amorphous InGaZnO4 of low density (5.24 g/cm³), Ga atom (neighbours O at 1.83, 1.83 and 1.84 Å; nearest metal Zn at 2.89 Å; 1.68 Å from the defect) with the most spin in its sphere at an O vacancy with one H 2.5 Å away (charge 0; as H on metal; the missing O was bonded to 1 Ga and 2 Zn; the metals nearest to the vacant site are Ga at 1.7 Å, Zn at 1.8 Å, Zn at 2.2 Å, Ga at 3.5 Å and Zn at 3.6 Å)
functional: LAK on r²SCAN geometries
remark: not checked against measurements; a learned potential made the glass; the isotropic part lacks core polarization; this form is never the stable one in HSE06
A_iso(⁶⁹Ga): 1019 MHz
smallest-magnitude principal component of the ⁶⁹Ga HFC tensor: 958 MHz
principal ⁶⁹Ga hyperfine coupling constant of intermediate magnitude: 959 MHz
largest-magnitude principal component of the gallium-69 hyperfine interaction: 1141 MHz

amorphous Ga-Zn oxide (Ga:Zn = 5:1), Ga atom (neighbours O at 1.87, 1.87, 1.88 and 1.91 Å; nearest metal Ga at 3.06 Å; 4.56 Å from the defect) at an O vacancy holding one H (charge 0; as H on metal; the missing O was bonded to 2 Ga and 1 Zn; nearest metals Ga at 1.8 Å, Zn at 2.0 Å, Ga at 2.2 Å, Ga at 2.6 Å and Ga at 2.8 Å)
functional: HSE06 on r²SCAN geometries
remark: not checked against measurements; a learned potential made the glass; it may ionize in a larger cell; this method's Ga and In couplings were 30 to 70% too small in two measured radicals; the isotropic part lacks core polarization; this form is never the stable one in HSE06
A_iso(⁶⁹Ga): 206 MHz
smallest-magnitude principal component of the ⁶⁹Ga HFC tensor: 200 MHz
principal ⁶⁹Ga hyperfine coupling constant of intermediate magnitude: 201 MHz
largest-magnitude principal component of the gallium-69 hyperfine interaction: 217 MHz

amorphous gallium-zinc oxide (1:2 Ga:Zn), Ga atom (neighbours O at 1.82, 1.85 and 1.89 Å; H at 1.60 Å; nearest metal Zn at 3.01 Å; 1.6 Å from the defect) at an O vacancy holding one H (charge 0; as H on metal; the missing O was bonded to 3 Ga; nearest metals Ga at 1.7 Å, Ga at 1.9 Å, Ga at 2.3 Å, Zn at 3.4 Å and Zn at 3.7 Å)
functional: r2SCAN meta-GGA
remark: not checked against measurements; a learned potential made the glass; it may ionize in a larger cell; this method's Ga and In couplings were 30 to 70% too small in two measured radicals; the isotropic part lacks core polarization; this form is never the stable one in HSE06
A_iso(⁶⁹Ga): 64.7 MHz
smallest-magnitude principal component of the ⁶⁹Ga HFC tensor: 51.6 MHz
principal ⁶⁹Ga hyperfine coupling constant of intermediate magnitude: 54.8 MHz
largest-magnitude principal component of the gallium-69 hyperfine interaction: 87.7 MHz